Simulation summary

WAs2 in C2/m, Re substituting for W, 1 in 12 by r2SCAN meta-GGA => substitutional energy 0.35 eV
Pt3In8Ga in Pm-3m, Al substituting for Pt, 1 in 6 by r2SCAN+rVV10 => substitutional energy 2.13 eV
Fe2NiTe2, V substituting for Fe in a sheet, 1 in 8 by GGA-PBEsol => substitutional energy -0.90 eV
alpha-SrSiO3, Na on the Sr site (site 2 of 2), 1 in 6 by GGA-PBEsol => substitutional energy 5.54 eV
BaMnNiP2 in I-4m2, Cr substituting for Mn, 1 in 5 by HSE06 hybrid DFT => substitutional energy -0.68 eV
Al2 Ti3 Zn1 in No. 123, Si on the Al site, 1 in 18 by HSE06 hybrid DFT => substitutional energy -0.45 eV
ZrSnS2Se2 in P-1, Al substituting for Sn, 1 in 4 by HSE06+D3(BJ) (remark: doubtful: it includes the strain energy of another functional's geometry) => substitutional energy -0.52 eV
hexagonal Ga2S3 in No. 169, Au on the Ga site (site 1 of 2), 1 in 12 by SCAN (remark: doubtful: it includes the strain energy of another functional's geometry) => substitutional energy 3.16 eV
O3 Ru1 in No. 182, P on the O site, 1 in 18 by OFR2 (remark: doubtful: it includes the strain energy of another functional's geometry) => substitutional energy -1.80 eV
Ni3Sn-type Ti3In, W on the Ti site, 1 in 18 by SCAN+rVV10 (remark: doubtful: it includes the strain energy of another functional's geometry) => substitutional energy 0.58 eV
Hf3CN2 in P4/mmm, Pb substituting for Hf (next to 2 C and 4 N), 1 in 24 by GGA-PBEsol => substitutional energy 7.80 eV
orthorhombic Pt3Si, As on the Si site, 1 in 8 by r2SCAN meta-GGA => substitutional energy 1.92 eV
Mg2 Pd2 Sc1 in No. 164, Cu on the Mg site, 1 in 12 by GGA-PBEsol => substitutional energy 0.88 eV
Al1 Pt2 in No. 62, Sn on the Pt site (site 1 of 2), 1 in 16 by r2SCAN+rVV10 (remark: doubtful: it includes the strain energy of another functional's geometry) => substitutional energy 1.23 eV
Heusler TiNi2Sn, Sb on the Sn site, 1 in 8 by HSE06 hybrid DFT => substitutional energy -0.11 eV
Ca1 La2 Zn3 in No. 123, Cd on the Zn site (next to 4 Ca and 4 La), 1 in 12 by GGA-PBEsol => substitutional energy -0.16 eV